Computed values

We ran transition-state theory on RPBE//r2SCAN+rVV10 on the reaction O-Sn(OMe)3* + H2O → O-Sn(OH)(OMe)2* + MeOH (co-reactant's ligand exchange; following O-H* + Sn(OMe)4 → O-Sn(OMe)3* + MeOH; the grafted Sn is bonded to two O and one OH of the surface) on hydroxylated β-Ga2O3(010), with 5.8 terminal OH and 5.8 bridging OH per nm² (1.37 nm² cell) (remark: r2SCAN+rVV10 missed its lab check on barriers) and found that its log10 of the number of barrier crossings per second per free site from the gas at 1 Torr, 100 °C is -10.4, its log10 of the number of barrier crossings per second per free site from the gas at 1 Torr, 200 °C is -7.9, its log10 of the number of barrier crossings per second per free site from the gas at 1 Torr, 300 °C is -6.3, its log10 of the number of barrier crossings per second per free site from the gas at 1 Torr, 400 °C is -5.1, its log10 k (s⁻¹) for barrier crossing from the adsorbed state, 100 °C is -2.2 and its log10 k (s⁻¹) for barrier crossing from the adsorbed state, 200 °C is 0.8. When Hf_Zn-doped Zn₂SnO₄ (P₄₁₂₂) at 6.25% site fraction, 1.5×10²¹ Hf/cm³ (periodic array of neutral dopants, site beside 6 O, at the undoped r2SCAN lattice, site symmetry 2, no spin-orbit coupling) is calculated with LAK on r2SCAN geometries (remark: not checked against measurements; another form is close in energy, and other methods may prefer it), the number of free electrons donated by each dopant atom is 2. We ran DD-r2SCAN on the iron interstitial in alpha-Al₂O₃ (No. 167) (net spin 2 μB at charge +2 and 3 μB at charge +1, in a metastable form at charge +2) (remark: a lower electronic state was found; such barriers missed their lab check, and real ones can be far lower) and found that its classical thermal barrier for electron capture from the 1D configuration-coordinate model, starting charge state +2 is 2.00 eV, its Marcus-theory energy barrier to electron capture, initial charge +2 is 2.07 eV and its hole capture barrier from Marcus theory (initial charge state +1) is 2.22 eV. When an O atom (bonded to 2 Si at 1.60 to 1.62 Å with an angle of 163°; 2.7 Å from the defect's centre; 3.8 Å into the amorphous SiO2 from the interface) at a Si dangling bond (backed by three O) with added CH3 (charge 0; 2.8 Å into the amorphous SiO2 from the interface) in a stack of SiO₂-covered Si(001) is calculated with HSE06 ΔSCF (remark: atoms' shifts narrowly missed their lab check; one small model of the interface), the O 1s BE shift vs. the same atom without the defect is -0.20 eV. We ran r²SCAN on an O atom (bonded to 1 In and 2 Ga; to 1 In, 2 Ga and 1 Zn without the defect; 2.68 Å from the defect) at an O vacancy (charge 0; the missing O was bonded to 2 In, 1 Ga and 1 Zn; nearest metals Zn at 1.7 Å, In at 2.1 Å, In at 2.1 Å, Ga at 2.5 Å and In at 3.3 Å) in non-crystalline In–Ga–Zn oxide with [In]:[Ga]:[Zn] = 1:2:1 (remark: such values missed their lab check; a learned potential made the glass) and found that its ¹⁷O quadrupole coupling C_Q (eQV_zz/h) is 3.83 MHz and its quadrupolar asymmetry parameter η_Q is 0.86. We ran RPBE on r2SCAN+rVV10 geometries on (0001)-oriented wurtzite Al₀.₆₇Sc₀.₃₃N between short-circuited titanium-terminated TiN(111) electrodes (8 cation planes thick, ordered alloy with zigzag chains of the rarer cation, rock-salt TiN strained to fit the film, single domain, with 1/3 O added for each outermost cation at its top interface) (remark: not checked against measurements; the electrode is strained by up to 5.6%; an interface reacted) and found that its energy of the up-polarized state relative to the down-polarized state is -0.65 J/m². We ran PBE0-D3(BJ) on r2SCAN+rVV10 geometries on the reaction Ge-O + HBr → Ge-Br + H-O of one molecule with one Ge-O bond in amorphous GeO2 (at one 1.74 Å bond picked for a low product, with the attacked Ge bonded to 4 O, and the leaving O to 2 Ge at an angle of 136° to the bond) (remark: the same calculation in r2SCAN+rVV10 missed its lab check on reaction energies; a learned potential made the glass; the attacked bond doesn't fully break) and found that its energy of reaction from the separated gas molecule and glass, negative when energetically favored is -1.05 eV. We ran r2SCAN+rVV10 on the band of the bend of OH bonded to Hf and Si (the lower in wavenumber of 2 such; one mode per cell) at the reacting site before the step Hf-O-H* + AlMe3 → Hf-O-AlMe2* + CH4 (earlier: HfCl4 binds at O-H and loses Cl as HCl, then H2O replaces the grafted group's Cl with OH, releasing HCl (three times)) on (101) surface of α-cristobalite SiO₂ with 4.9 Q³ silanols/nm² (1.6 nm² cell) (remark: less sure, as it couples to atoms that were held) and found that its assigned motion's contribution to the vibrational band is 62 %.